## wurtzite GaN (P63mc), B on Ga's site next to P on N's site, charge 0, atom: B with 3 N at 1.64 to 1.65 Å and 1 P at 1.96 Å, part of the defect
PBEsol ΔSCF on r2SCAN geometries results
remark: such values missed their lab check, which had only other elements
B 1s binding energy minus that of boron substituting for gallium in charge state 0: -0.70 eV

## Al1 Co1 (Pm$\bar{3}$m, no. 221), free-standing (100) slab, 2.96 nm thick,, 21-atomic-layer slab, Al termination on both surfaces, 300 K, current ∥ [010]
RPBE on rescaled PBEsol geometries results
remark: not checked against measurements
ballistic-limit G/W (chemical potential shift Δμ = -0.2 eV): 16.7 G₀/nm
ballistic-limit G/W (chemical potential shift Δμ = -0.1 eV): 17.2 G₀/nm
ballistic-limit G/W (chemical potential shift Δμ = +0.1 eV): 23.4 G₀/nm
ballistic-limit G/W (chemical potential shift Δμ = +0.2 eV): 31.7 G₀/nm